{"formula": "Nb4WSi5", "sg": "R-3m", "xc": "PET-MAD-S 1.6 (machine-learned potential)", "cell volume per atom [Å^3/atom]": 16.6}